Simulation summary

MgLaNO (space group Pmc21, #26) | vdW-DF3-opt2 | mean electron effective mass: 0.33 electron masses
Na2Rh (space group Fm-3m), at 3 GPa | CHGNet 0.3.0 (machine-learned potential) | lowest optical phonon at the zone centre (negative if imaginary): 143.6 cm⁻¹
Si3Te4 (space group R-3m, #166) | PET-OMat-S (machine-learned potential) (remark: doubtful: it includes the strain energy of another functional's geometry) | formation energy: 0.1 eV per atom
Ti3C2V (space group P63/mmc) | SevenNet-0 (machine-learned potential) | elastic constant C44: 25.93 GPa | Poisson's ratio (Hill average): 0.322 | longitudinal speed of sound in a polycrystal: 6.567 km/s | transverse speed of sound in a polycrystal: 3.366 km/s | elastic Debye temperature: 481.4 K
Ba2LaTaO6 (space group C2/m, #12), -3% biaxial strain in the (001) plane | HSE06 | calculated band gap: 4.9 eV
AlPOSe3 (space group P1, #1) | PBEsol | lowest optical phonon at the zone centre (negative if imaginary): 49.28 cm⁻¹ | mean electronic relative permittivity: 5.636 | long-wavelength refractive index (mean over directions): 2.374
Ca2Cu2PAs (space group P-6m2), +1.6% uniaxial strain along [1-100], other dimensions held | MACE-MPA-0 (machine-learned potential) | energy relative to the unstrained cell: 2.295 meV/atom | uniaxial stress, positive in tension: 2.316 GPa
BeTe (space group F-43m), +1.2% biaxial strain in the (110) plane | PET-OMAD-S (machine-learned potential) | energy relative to the unstrained cell: 2.615 meV/atom | mean in-plane stress, positive in tension: 1.543 GPa
YSc3Ag4 (space group P4/mmm, #123) | SevenNet-0 (machine-learned potential) | volume: 21 Å³ per atom
Ge8SiC (space group Imm2, #44) | HSE06 | volume: 20 Å³ per atom
Cd7S2Te5 (space group R3m, #160) | PET-MAD-S 1.6 (machine-learned potential) | shear modulus (Hill average): 13.46 GPa | Young's modulus (Hill average): 36.48 GPa | elastic constant C11: 63.34 GPa | elastic constant C12: 31.44 GPa | elastic constant C13: 29.34 GPa | elastic constant C33: 71.75 GPa
Sr2OBrI (space group C2/m) | r2SCAN | volume: 33 Å³ per atom